First-principles data

We ran MACE-MPA-0 (machine-learned potential) on the gallium aluminum indium antimonide Ga2AlInSb4 (Pm) and found that its energy relative to the composition-weighted average of GaAlSb2 and GaInSb2 in their P3m1 forms is -1.017 meV per atom.